Simulation summary

## Sc6RuTe2 in P31m
r2SCAN meta-GGA results
lattice constant a: 7.732 Å
lattice constant c: 3.841 Å

## monoclinic hafnium(IV) oxide in P21/c, Mg incorporated on the Hf sublattice, 25% Mg
r2SCAN meta-GGA results
lattice constant a: 5.240 Å
lattice constant b: 5.116 Å
lattice constant c: 5.212 Å
mean distance from the doped site to its 7 nearest neighbours: 2.182 Å
change in volume per atom: -0.480 %

## Co3Fe2 in R-3m
DFT (PBEsol) results
lattice constant a: 3.938 Å
lattice constant c: 12.10 Å
density: 8.847 g/cm³
mean distance to the nearest neighbour: 2.395 Å
shortest distance between two atoms: 2.389 Å

## Hf4NbS10 in C2/m, Cl incorporated on the S sublattice (site 3 of 5), 1 in 30
r2SCAN+D3(BJ) results
lattice constant a: 13.34 Å
lattice constant b: 3.590 Å
lattice constant c: 13.76 Å
mean distance from the doped site to its 3 nearest neighbours: 2.690 Å
change in volume per atom: 1.180 %

## CsMnCl3 in R3m, Cu substituting for Mn (site 2 of 3), 1 in 6
DFT (PBEsol) results
lattice constant a: 7.138 Å
lattice constant c: 26.53 Å
mean distance from the doped site to its 6 nearest neighbours: 2.474 Å
change in volume per atom: -1.939 %

## As3S6Sc in P21/m, Cd incorporated on the As sublattice (site 1 of 3), 1 in 12
r2SCAN+D3(BJ) results
lattice constant a: 10.97 Å
lattice constant b: 3.537 Å
lattice constant c: 11.19 Å
mean distance from the doped site to its 3 nearest neighbours: 2.633 Å
change in volume per atom: -1.727 %

## Hf2NZr in Cmmm
r2SCAN meta-GGA results
lattice constant a: 4.861 Å
lattice constant b: 9.077 Å
lattice constant c: 3.202 Å

## ordered Cd0.5Zn0.5I2 in P-4m2, Br incorporated on the I sublattice (next to 2 Cd), 1 in 16
r2SCAN+D3(BJ) results
lattice constant a: 4.241 Å
lattice constant c: 12.71 Å
mean distance from the doped site to its 2 nearest neighbours: 2.635 Å
change in volume per atom: -1.056 %

## Ag5Al7 in Cmmm
r2SCAN meta-GGA results
lattice constant a: 5.836 Å
lattice constant b: 17.15 Å
lattice constant c: 3.928 Å

## MnO8V2W in Cmmm
r2SCAN meta-GGA results
lattice constant a: 6.428 Å
lattice constant b: 6.440 Å
lattice constant c: 6.072 Å
density: 6.192 g/cm³
mean distance to the nearest neighbour: 1.920 Å
mean distance from V to its 6 nearest neighbours: 1.950 Å

## CaAl2Te4, (100) film, about 12 Å thick (on the ordered crystal's own axes)
DFT (PBEsol) results
lattice constant a: 6.656 Å
lattice constant b: 7.968 Å
mean distance to the nearest neighbour: 2.722 Å
height between the outermost atoms: 10.99 Å

## Au2Mg2Y in I4/mmm, Ga incorporated on the Au sublattice, 1 in 10
r2SCAN meta-GGA results
lattice constant a: 4.099 Å
lattice constant c: 12.69 Å
mean distance from the doped site to its 5 nearest neighbours: 2.732 Å
change in volume per atom: -0.028 %

## Al5PRu6 in C2/m, Zn incorporated on the Al sublattice (site 2 of 3), 1 in 10
r2SCAN meta-GGA results
lattice constant a: 7.272 Å
lattice constant b: 12.56 Å
lattice constant c: 4.183 Å
mean distance from the doped site to its 14 nearest neighbours: 2.752 Å
change in volume per atom: 0.184 %

## Hf3Ni4Si4 in Immm
r2SCAN meta-GGA results
lattice constant a: 3.826 Å
lattice constant b: 6.332 Å
lattice constant c: 12.56 Å

## nine-layer rhombohedral barium ruthenium trioxide
r2SCAN meta-GGA results
lattice constant a: 5.754 Å
lattice constant c: 21.58 Å
measured: a = 5.75, c = 21.6 Å (9R, ceramic)

## chalcopyrite magnesium germanium diphosphide, Au incorporated on the Ge sublattice, 1 in 8
r2SCAN meta-GGA results
lattice constant a: 5.775 Å
lattice constant c: 10.63 Å
mean distance from the doped site to its 4 nearest neighbours: 2.405 Å
change in volume per atom: 0.440 %

## AlO3Pb in Pm-3m
r2SCAN meta-GGA results
lattice constant a: 3.771 Å
density: 8.737 g/cm³
mean distance to the nearest neighbour: 2.042 Å
mean distance from Pb to its 12 nearest neighbours: 2.667 Å

## MnO5SiZn in P-1, Re incorporated on the Mn sublattice (site 1 of 2), 1 in 4
r2SCAN meta-GGA results
remark: not the ground state
lattice constant a: 5.134 Å
lattice constant b: 5.449 Å
lattice constant c: 7.035 Å
mean distance from the doped site to its 6 nearest neighbours: 1.928 Å
change in volume per atom: 5.376 %

## Hg3SeTe2 in Imm2, Zn incorporated on the Hg sublattice (next to 2 Se and 2 Te), 1 in 15
r2SCAN meta-GGA results
lattice constant a: 4.532 Å
lattice constant b: 13.63 Å
lattice constant c: 6.390 Å
mean distance from the doped site to its 4 nearest neighbours: 2.588 Å
change in volume per atom: -1.591 %

## AgSnGeSe4 in C2
DFT (PBEsol) results
lattice constant a: 8.548 Å
lattice constant b: 10.77 Å
lattice constant c: 6.055 Å
density: 5.155 g/cm³
mean distance to the nearest neighbour: 2.462 Å
mean distance from Ge to its 4 nearest neighbours: 2.381 Å

## KLaSSe in R3m
HSE06 hybrid DFT results
lattice constant a: 4.354 Å
lattice constant c: 22.51 Å
density: 3.897 g/cm³
mean distance to the nearest neighbour: 3.042 Å
shortest distance between two atoms: 2.916 Å

## rock-salt CaO in Fm-3m
r2SCAN meta-GGA results
lattice constant a: 4.795 Å
measured: a = 4.8 Å (cF8)

## gallium sesquioxide in P63/mmc, In incorporated on the Ga sublattice (6-fold site), 1 in 16
r2SCAN meta-GGA results
lattice constant a: 3.177 Å
lattice constant c: 11.91 Å
mean distance from the doped site to its 6 nearest neighbours: 2.186 Å
change in volume per atom: 1.429 %

## zinc-blende InSb in F-43m
r2SCAN meta-GGA results
lattice constant a: 6.560 Å
measured: a = 6.479 Å (298 K)